1. V2Ru (Cmcm), (010) surface, 12.6 Å film: DFT-r2SCAN theoretical electronic band gap 0.00 eV
2. Fr2NiO2 (I4/mmm, No. 139): HLE17 largest local spin magnetic moment μ_spin 1.192 μB
3. Ca2Ta2O7 (Fd-3m), Ga substituting for Ca, 1 in 8: DFT-PBEsol length of lattice vector a 10.39 Å, average distance from the dopant site to its 2 nearest neighbors 1.853 Å, relative variation of the volume per atom -0.597 %
4. Cs2MoOBr5 (I4mm, No. 107), (100) facet, 11.2 Å thick: DFT (LDA) CBM depth below vacuum 5.11 eV